{"compound": "Ru5Ir", "space_group": "P-62m", "system": "neutral Ru-on-Ir antisite, 36-atom cell, Ir-rich", "method": "DFT-r2SCAN", "E_form [eV]": 0.21}
{"compound": "AsHfOs", "space_group": "No. 157", "system": "neutral osmium vacancy, relative to the pure elements, supercell of 27 atoms", "method": "DFT-HSE06", "remark": "doubtful: it includes the strain energy of another functional's geometry", "E_form [eV]": 0.21}
{"compound": "C3NbTaW2", "space_group": "No. 160", "system": "neutral tantalum vacancy, supercell of 28 atoms", "method": "DFT-r2SCAN", "avg. 1NN radial relaxation around the defect (+ outward, − inward) [Å]": 0.021, "maximum atomic displacement in the host lattice [Å]": 0.082}
{"compound": "Al2FeRu", "space_group": "No. 225", "method": "DFT-r2SCAN", "net magnetization [μ_B/atom]": 0.36}
{"compound": "CoO4U", "space_group": "No. 74", "system": "iron atom occupying a cobalt lattice site, on 1 of 4 sublattice sites", "method": "DFT-PBEsol", "unit-cell parameter a [Å]": 6.487, "lattice constant b [Å]": 6.828, "c lattice constant [Å]": 6.295, "mean dopant-site bond length (CN = 6) [Å]": 2.054, "relative variation of the volume per atom [%]": 0.427}
{"compound": "Al5CoIr4", "space_group": "No. 123", "method": "DFT-PBEsol", "vt (polycrystal) [km/s]": 3.243, "elastic Debye temperature θD [K]": 457.3}
{"compound": "CuGa4Y5(110) surface", "space_group": "No. 123", "system": "4.9 Å thick", "method": "DFT-r2SCAN", "average DOS within approximately ±0.2 eV of the Fermi level [states/eV per atom]": 0.847}
{"compound": "Hf3S4Se2", "system": "vanadium atom occupying a hafnium lattice site in a sheet, on 1 of 12 sublattice sites", "method": "DFT-HSE06", "energy of substitution [eV]": 2.47}
{"compound": "CuMg3Sc4", "space_group": "No. 123", "method": "DFT-r2SCAN", "average DOS within approximately ±0.4 eV of the Fermi level [states/eV per atom]": 0.928}
{"compound": "Cu14InZn", "space_group": "No. 123", "system": "neutral hydrogen at an interstitial site, relative to the pure elements, supercell of 32 atoms", "method": "GAM", "remark": "doubtful: it includes the strain energy of another functional's geometry", "E_form [eV]": 0.59}
{"compound": "AlGaS3", "space_group": "No. 161", "method": "DFT-r2SCAN", "volume [Å³/atom]": 17.7}
{"compound": "PtSnU(10-10) surface", "space_group": "No. 189", "system": "6.3 Å thick", "method": "MACE-MPA-0 (machine-learned potential)", "surface energy per unit area [J/m^2]": 1.22}
{"compound": "BrCd2Cl3O4Pb4", "space_group": "No. 1", "method": "DFT-HSE06", "remark": "doubtful: it includes the strain energy of another functional's geometry", "mixing energy relative to Pb2CdO2Cl2 and Pb2CdO2Br2 in the C2/m structure [meV/atom]": 1.149}
{"compound": "CdZnIn4O8", "space_group": "R3m", "system": "neutral Cd-on-Zn antisite, 56-atom cell", "method": "DFT-HSE06", "calculated largest spacing between adjacent energy levels near the Fermi level [eV]": 1.974, "calculated energy of the lowest unoccupied state relative to the highest occupied state [eV]": 1.974}
{"compound": "Hf3TaRh2", "space_group": "P4/mmm", "method": "optB88-vdW", "remark": "doubtful: it includes the strain energy of another functional's geometry", "heat of formation [eV/atom]": -0.60}
{"compound": "Co2Ni2Pd3", "space_group": "No. 160", "method": "EAM (force field)", "lowest optical-branch frequency at the BZ center (negative for an imaginary mode) [1/cm]": 47.76}
{"compound": "Al2FeMgRh4", "space_group": "No. 123", "system": "silicon atom occupying an aluminum lattice site (site 1 of 2), on 1 of 8 sublattice sites", "method": "DFT-r2SCAN", "energy of substitution [eV]": 0.21}
{"compound": "Ba2CuO6Te", "space_group": "No. 139", "system": "neutral oxygen self-interstitial, supercell of 30 atoms", "method": "DFT-PBEsol", "average DOS within approximately ±0.4 eV of the Fermi level [states/eV per atom]": 0.229, "spin polarization around the Fermi energy [%]": -26.15, "total magnetic moment per cell [μ_B]": 2.7, "largest atomic spin magnetic moment [μ_B]": 0.588}
{"compound": "ScCu2O4", "space_group": "I41/a", "system": "neutral He interstitial, 28-atom cell", "method": "PBEsol+DMFT", "largest paramagnetic-state d-shell local moment at long times [μ_B]": 0.574, "maximum short-time (τ = 0) d-shell moment [μ_B]": 0.886}
{"compound": "ClCsF2", "space_group": "No. 58", "system": "neutral chlorine vacancy, relative to the pure elements, supercell of 32 atoms", "method": "DFT-HSE06", "remark": "doubtful: it includes the strain energy of another functional's geometry", "E_form [eV]": 2.42}
{"compound": "Ba4BrISe2", "space_group": "No. 10", "system": "sulfur atom occupying a selenium lattice site (site 2 of 2), on 1 of 8 sublattice sites", "method": "DFT-HSE06", "average DOS within approximately ±0.4 eV of the Fermi level [states/eV per atom]": 0.413}
{"compound": "Sr2CaTaO6", "space_group": "P21/c", "system": "La substituting for Ca, 1 in 4", "method": "r²SCAN-L", "average DOS within approximately ±0.4 eV of the Fermi level [states/eV per atom]": 0.921}
{"compound": "Si2TiZr2", "space_group": "No. 127", "method": "vdW-DF", "remark": "doubtful: it includes the strain energy of another functional's geometry", "mixing energy relative to Ti3Si2 and Zr3Si2 in the P4/mbm structure [meV/atom]": -8.223}
{"compound": "CoIrLa6", "space_group": "No. 148", "method": "DFT-HSE06", "average DOS within approximately ±0.4 eV of the Fermi level [states/eV per atom]": 0.862}
{"compound": "PdAu", "space_group": "C2/m", "method": "r²SCAN+SOC", "average DOS within approximately ±0.4 eV of the Fermi level [states/eV per atom]": 0.816}
{"compound": "C2InSnTi4(11-20) surface", "space_group": "No. 187", "system": "4.7 Å thick", "method": "HSE12s", "calculated energy gap [eV]": 0.00}
{"compound": "Mg2LaPt2", "space_group": "P4/mmm", "method": "DFT-r2SCAN", "unit-cell parameter a [Å]": 4.254, "c lattice constant [Å]": 5.869}
{"compound": "Cu3Sn", "space_group": "P63/mmc", "system": "Mn substituting for Cu, 1 in 18", "method": "r²SCAN+rVV10", "average DOS within approximately ±0.4 eV of the Fermi level [states/eV per atom]": 0.281, "spin polarization around the Fermi energy [%]": -3.89, "total magnetic moment per cell [μ_B]": 3.948, "largest atomic spin magnetic moment [μ_B]": 3.917}
{"compound": "Ba5Bi2O2", "space_group": "No. 12", "method": "r²SCAN+D3(BJ)-ATM", "remark": "doubtful", "hole eff. mass (directional harmonic avg.) [m_e]": 1.198}
{"compound": "GaIr2LaTi", "space_group": "No. 119", "method": "DFT-PBEsol", "average DOS within approximately ±0.2 eV of the Fermi level [states/eV per atom]": 0.811}
{"compound": "H5K3Pt", "space_group": "No. 127", "system": "lithium atom occupying a platinum lattice site, on 1 of 4 sublattice sites", "method": "AM05", "remark": "doubtful: it includes the strain energy of another functional's geometry", "energy of substitution [eV]": 3.29}
{"compound": "BNi2", "space_group": "No. 140", "system": "chlorine atom occupying a boron lattice site, on 1 of 8 sublattice sites", "method": "MACE-MPA-0 (machine-learned potential)", "energy of substitution [eV]": 3.77}